Simulation summary

formula	symmetry	case	expt.	theory	result
laurite (RuS₂)	-	-	a = 5.57 Å (laurite, artificial crystals, X-ray diffraction)	r²SCAN+rVV10	lattice constant a 5.617 Å
BiTl₂P₂S₇	C2/c	geometry: r2SCAN-rVV10	-	LAK	theoretical band gap 2.54 eV